Q: What does PBEsol give for Sr2Pd2Al (Fdd2, #43) ((001) in-plane biaxial strain of +2%)?
A: The density of states within about 0.2 eV of the Fermi level is 0.537 states/eV per atom, the energy relative to the unstrained cell is 5.389 meV/atom and the mean in-plane stress, positive in tension is 1.915 GPa.